Calculated properties

Nb3W3Mo2 (Immm), (100) surface, 9.0 Å film | r²SCAN | near-Fermi-level density of states (DOS, window half-width ≈ 0.2 eV): 0.673 states/eV per atom
tetragonal GaFeMn(110) surface (I4mm), 9.2 Å thick film | PBEsol (remark: doubtful) | near-Fermi-level density of states (DOS, window half-width ≈ 0.2 eV): 0.830 states/eV per atom | spin polarization near EF: 8.19 %
hexagonal Bi2ZnLa6(10-10) surface (P-62m), 15.0 Å thick film | r2SCAN+D3(BJ) | near-Fermi-level density of states (DOS, window half-width ≈ 0.2 eV): 1.463 states/eV per atom
hexagonal Zn2Sr(11-20) surface (P6/mmm), 11.1 Å thick film | MVS | near-Fermi-level density of states (DOS, window half-width ≈ 0.2 eV): 0.682 states/eV per atom
NbAu4 (I4/mmm), (101) surface, 5.7 Å film | PBEsol | near-Fermi-level density of states (DOS, window half-width ≈ 0.2 eV): 0.502 states/eV per atom
hexagonal VS(11-20) surface (P-6m2), 9.3 Å thick film | LDA | near-Fermi-level density of states (DOS, window half-width ≈ 0.2 eV): 0.805 states/eV per atom | spin polarization near EF: 0.11 % | maximum site-projected spin moment: 1.835 μB
monoclinic Ag3O4(010) surface (P2_1/c), 4.6 Å thick film | r²SCAN | near-Fermi-level density of states (DOS, window half-width ≈ 0.2 eV): 0.732 states/eV per atom
tetragonal Pt8Sb (I4/mmm) | OFR2 | near-Fermi-level density of states (DOS, window half-width ≈ 0.2 eV): 1.052 states/eV per atom
Ni2Pt7, thin (11-20)-oriented layer, around 7 Å thick, {211} surface in the parent cubic setting, substitutional Au on the outermost Pt sites | LDA | near-Fermi-level density of states (DOS, window half-width ≈ 0.2 eV): 1.523 states/eV per atom | spin polarization near EF: -38.37 % | maximum site-projected spin moment: 0.794 μB
tetragonal AlIn2Zr3 (P4/mmm) | HSE06 | near-Fermi-level density of states (DOS, window half-width ≈ 0.2 eV): 0.507 states/eV per atom
tetragonal AlInSe2(100) surface (I4/mcm), 8.1 Å thick film | HSE06 (remark: doubtful) | near-Fermi-level density of states (DOS, window half-width ≈ 0.2 eV): 0.079 states/eV per atom
tetragonal CrLuO4(110) surface (I4_1/amd), 4.9 Å thick film | PBEsol | near-Fermi-level density of states (DOS, window half-width ≈ 0.2 eV): 0.555 states/eV per atom | spin polarization near EF: 99.98 % | maximum site-projected spin moment: 0.763 μB
monoclinic Nb2Ti3C4 (C2/m) | N12 | near-Fermi-level density of states (DOS, window half-width ≈ 0.2 eV): 0.369 states/eV per atom
monoclinic Pt2GeSi2(010) surface (P2_1/m), 5.4 Å thick film | HSE06 | near-Fermi-level density of states (DOS, window half-width ≈ 0.2 eV): 0.257 states/eV per atom
Ti2Ta2NbRu5 (P4/mmm), (101) surface, 12.0 Å film | r2SCAN+SOC | near-Fermi-level density of states (DOS, window half-width ≈ 0.2 eV): 0.672 states/eV per atom
orthorhombic Sn4RhLa2 (Amm2) | PBEsol | near-Fermi-level density of states (DOS, window half-width ≈ 0.2 eV): 0.559 states/eV per atom